vdW-DF run on (010)-oriented La2ZnPtO6 surface (space group P21/c), film thickness 5.7 Å (remark: doubtful: it includes the strain energy of another functional's geometry) finished: surface formation energy = 1.4 J/m²
MACE-MPA-0 (machine-learned potential) run on (110)-oriented PtNiGa surface (space group C2/m), film thickness 10.2 Å finished: surface formation energy = 1.6 J/m²
CHGNet 0.3.0 (machine-learned potential) run on (101)-oriented CsCo2S2 surface (space group I4/mmm), film thickness 10.7 Å finished: surface formation energy = 0.2 J/m²
GGA-PBEsol run on (110)-oriented MnRuCoSn surface (space group F-43m), film thickness 6.4 Å finished: surface formation energy = 1.9 J/m²
DFT-LDA run on (10-10)-oriented Fe7GaAl4 surface (space group P-3m1), film thickness 3.5 Å (remark: doubtful: it includes the strain energy of another functional's geometry) finished: surface formation energy = 2.8 J/m²
HSE06 hybrid DFT run on (100)-oriented LaRhNiAl2 surface (space group P4/nmm), film thickness 4.3 Å (remark: doubtful: it includes the strain energy of another functional's geometry) finished: surface formation energy = 1.2 J/m²
HSE06 hybrid DFT run on (001)-oriented MnPt2Cu6 surface (space group C2/m), film thickness 11.1 Å (remark: not the ground state; doubtful: it includes the strain energy of another functional's geometry) finished: surface formation energy = 1.5 J/m²
DFT-LDA run on PtAg (space group Pmmn), (010) surface, 7.1 Å film (remark: doubtful: it includes the strain energy of another functional's geometry) finished: surface formation energy = 1.7 J/m²
DFT-LDA run on (10-11)-oriented BaGa2Ge2 surface (space group P-3m1), film thickness 6.7 Å (remark: doubtful: it includes the strain energy of another functional's geometry) finished: surface formation energy = 0.5 J/m²
HSE12s run on Ti4AlSnC2 (space group P-6m2), (11-20) surface, 7.7 Å film (remark: doubtful: it includes the strain energy of another functional's geometry) finished: surface formation energy = 2.4 J/m²
r2SCAN+D4 run on (100)-oriented Cd2Zn3SSe4 surface (space group C2), film thickness 18.2 Å (remark: doubtful: it includes the strain energy of another functional's geometry) finished: surface formation energy = 0.8 J/m²
GGA-PBEsol run on (11-20)-oriented MgY2CoO6 surface (space group R-3), film thickness 10.8 Å finished: surface formation energy = 1.3 J/m²